First-principles data

When the S-decorated V_O near the interface between the (100) face of orthorhombic Hf₀.₅Zr₀.₅O₂ and amorphous SiO₂ (within orthorhombic-phase Hf₀.₅Zr₀.₅O₂ at a distance of 0.7 Å from interface 1) is calculated with HISS (remark: one site in one model; the defect moves or rebonds away from this site; includes a wider rearrangement of the stack; the same calculation in HSE06 missed its lab check), the transition level above valence band of orthorhombic Hf0.5Zr0.5O2 (+6/+2) is 2.58 eV.
When an O vacancy near the o-Hf₀.₅Zr₀.₅O₂(100)/a-Al₂O₃ interface (0.8 Å into the orthorhombic Hf0.5Zr0.5O2 from interface 1, at a site bonded to 1 Al + 1 Hf + 1 Zr) is calculated with TASK (remark: one site in one model; the same calculation in HSE06 missed its lab check), the transition level above valence band of orthorhombic Hf0.5Zr0.5O2 (+2/+1) is 4.02 eV and the transition level above valence band of orthorhombic Hf0.5Zr0.5O2 (+1/0) is 4.27 eV.